TlCe(SO4)2 (space group R-3m) / r2SCAN+U / energy above the hull (EAH): 11 meV/atom / crystallographic density D_x: 5.21 g/cc
NaCuZr2F11 (space group P-1) / r²SCAN / stiffness matrix element C11: 44.9 GPa / stiffness matrix element C12: 18.7 GPa / stiffness matrix element C13: 28.5 GPa / stiffness matrix element C22: 60.1 GPa / stiffness matrix element C23: 32.9 GPa / stiffness matrix element C33: 134 GPa
CrPaSiO6 (space group P-31c) / r2SCAN+U shifted to the HSE06 gap / static refractive index n(0): 2.12 / ε_inf: 4.51 / real part of the complex refractive index at 589 nm: 2.18 / long-wavelength refractive-index anisotropy: 0.159 / birefringence value (Δn) at λ = 589 nm: 0.169 / V-number: 29
Rb3Sr2NpTe6 (space group C2/m) / r2SCAN+rVV10 / NN Np–Te separation: 3.05 angstrom / NN Sr–Te separation: 3.32 angstrom / NN Rb–Te separation: 3.59 angstrom